crystal; space group; system; functional; remark; lowest resonant phonon-scattering frequency (sharp or broad, from the scattering phase shifts) [THz]
zinc-blende InAs; F-43m; vacancy on As's site, charge +3; PBEsol (partly with r2SCAN force constants) + T-matrix; "not checked against measurements; the defect's scattering is probably a little low; a charged defect's resonance can depend on the cell's size; the host's gap nearly or wholly closes in this functional; a lower structure may have been missed; this charge state may not be the stable one"; 1.4
zinc-blende AlP; F-43m; vacancy on P's site, charge +1; PBEsol (partly with r2SCAN force constants) + T-matrix; "not checked against measurements; the defect's scattering is probably a little low; a charged defect's resonance can depend on the cell's size; a lower structure may have been missed; this charge state may not be the stable one; rough, as an atom is too loosely held to be harmonic"; 1.8